Simulation summary

Sc4PtCu2Ag [R-3m] by r²SCAN -> 4d-projected electron count per Ag site in the occupied bands 9.7, centroid of the occupied Ag 4d PDOS (EF = 0) -5.54 eV
CeCl2F2 [Cmmm] by r2SCAN+rVV10 -> Ce–F nearest-neighbor distance 2.27 Å, Ce–Cl nearest-neighbor distance 2.77 Å
Hf2ScSi2 [P4/mbm] by r²SCAN -> avg. Bader charge (Sc) 1.37 e, avg. Bader charge (Hf) 1.09 e, avg. Bader charge (Si) -1.78 e
CuAgSr2F8 [P-1] by r2SCAN+U -> Cu–F nearest-neighbor distance 1.90 Å, Ag–F nearest-neighbor distance 2.09 Å, Sr–F nearest-neighbor distance 2.45 Å
BaI4 [P-1] by r2SCAN+rVV10 -> 5p-projected electron count per Ba site in the occupied bands 6.0, mean energy of the filled barium 5p states measured from the valence band edge -12.61 eV, 5p-projected electron count per I site in the occupied bands 5.4, mean energy of the filled iodine 5p states measured from the valence band edge -1.61 eV
Ga9Pt2Tb3 [Immm] by r²SCAN -> electronic density of states N(EF) with SO coupling 0.28 per eV per atom
Fe2BaSi2 [I4/mmm] by r²SCAN -> ρλ product along the least favorable axis 200 ×10⁻¹⁶ Ω m²
AlAg6Mg5 [Immm] by r²SCAN -> zz component of the Al electric-field-gradient tensor in its principal axis system 0.27 ×10²¹ V/m², electric field gradient asymmetry η at the aluminum nucleus 0.72, absolute value of the nuclear quadrupole coupling constant of aluminum 0.943 MHz, highest Al NQR frequency 0.261 MHz